When tetragonal CaTiO3 perovskite is calculated with r2SCAN meta-GGA (remark: doubtful), the electron effective mass is 0.88 electron masses.